DFT results

Within r2SCAN meta-GGA, RbSrCl₃ (No. 148) is found to have an E_f of -2.57 eV atom⁻¹.
Within optPBE-vdW, HfZrSeTe5 (Pm) is found to have an E_f of -0.72 eV atom⁻¹.
Within r2SCAN meta-GGA, ScTiP₂ (No. 123) is found to have an E_f of -1.41 eV atom⁻¹.
ordered TiIn₀.₈Ga₀.₂ (No. 123) was studied in MACE-MPA-0 (machine-learned potential), where its E_f equals -0.22 eV atom⁻¹.
Within HSE06 hybrid DFT, SrNiAgSi (No. 160) (remark: doubtful: it includes the strain energy of another functional's geometry) is found to have an E_f of -0.25 eV atom⁻¹.
Ba2TiO3H (Immm) was studied in HSE06 hybrid DFT, where its E_f equals -2.38 eV atom⁻¹.
IrPtNi₂Al₄ (No. 166) was studied in r2SCAN meta-GGA, where its E_f equals -0.85 eV atom⁻¹.
Fe₂PtAu₃Ir₂ (No. 47) was studied in r2SCAN meta-GGA, where its E_f equals 0.11 eV atom⁻¹.
TiCoGeSi (No. 31) was studied in optPBE-vdW, where its E_f equals -0.34 eV atom⁻¹.
MnCo₅Ga₂ (No. 139) was studied in OFR2 (remark: doubtful: it includes the strain energy of another functional's geometry), where its E_f equals -0.15 eV atom⁻¹.
Within r2SCAN meta-GGA, MoB₃ (No. 166) is found to have an E_f of -0.30 eV atom⁻¹.
YPd₄Cu₂Ga (No. 166) was studied in WC (remark: doubtful: it includes the strain energy of another functional's geometry), where its E_f equals -0.54 eV atom⁻¹.
Ru₃Pd₃Al₅Sn (No. 35) was studied in AM05 (remark: doubtful: it includes the strain energy of another functional's geometry), where its E_f equals -0.72 eV atom⁻¹.
La₄GePTe₂ (No. 74) (ordered Imma structure with 62% unlike-atom pairs) was studied in r²SCAN+SOC (remark: doubtful: it includes the strain energy of another functional's geometry), where its E_f equals -1.68 eV atom⁻¹.
SrAu₂F₁₂ (No. 115) was studied in rSCAN (remark: doubtful: it includes the strain energy of another functional's geometry), where its E_f equals -1.67 eV atom⁻¹.
ordered PbZn₁.₅Hg₀.₅Te₃ (No. 12) was studied in PET-OMAD-S (machine-learned potential), where its E_f equals -0.20 eV atom⁻¹.
Ge₂SnC₂ (No. 46) was studied in TM (remark: doubtful: it includes the strain energy of another functional's geometry), where its E_f equals 0.61 eV atom⁻¹.
Within r2SCAN meta-GGA, Ti₃RhCo₄Ir₄ (No. 10) is found to have an E_f of -0.52 eV atom⁻¹.
YInTi₂O₇ (No. 74) was studied in r2SCAN meta-GGA, where its E_f equals -3.10 eV atom⁻¹.
Within MS1, CoNi (No. 166) is found to have an E_f of 0.00 eV atom⁻¹.
Within optB86b-vdW, ZrNbN (No. 129) is found to have an E_f of -1.27 eV atom⁻¹.
Within DFT (PBEsol), LiMg2La (Fm-3m) is found to have an E_f of -0.02 eV atom⁻¹.
C₃H₅NTe₂ (No. 2) was studied in r²SCAN+D3(BJ), where its E_f equals 0.09 eV atom⁻¹.
Within SevenNet-0 (machine-learned potential), YPtPO (No. 129) (remark: doubtful: it relaxed to a cell whose proportions differ from the given one's by over 8%) is found to have an E_f of -1.85 eV atom⁻¹.
ordered Cd₀.₅Zn₀.₅Pd (No. 225) was studied in r2SCAN meta-GGA, where its E_f equals -0.47 eV atom⁻¹.
C₁₃H₆Se₁₂ (No. 2) was studied in r²SCAN+D3(BJ), where its E_f equals 0.36 eV atom⁻¹.
La₄Co₂Cu (No. 166) was studied in MACE-MPA-0 (machine-learned potential), where its E_f equals -0.06 eV atom⁻¹.
Within DFT (PBEsol), MnCo₄Al₂In (No. 47) is found to have an E_f of -0.23 eV atom⁻¹.
Within PET-OMat-S (machine-learned potential), Zn4Be3S6Se (R3m) is found to have an E_f of -0.85 eV atom⁻¹.
Cu₂CoSe₃ (No. 59) was studied in SCAN+rVV10 (remark: doubtful: it includes the strain energy of another functional's geometry), where its E_f equals -0.09 eV atom⁻¹.
Within DFT-LDA, PbZnSe₂ (No. 123) (remark: doubtful: it includes the strain energy of another functional's geometry) is found to have an E_f of -0.28 eV atom⁻¹.
Within vdW-DF, Co₂Pt₂Cu₃ (No. 12) (remark: doubtful: it includes the strain energy of another functional's geometry) is found to have an E_f of 0.03 eV atom⁻¹.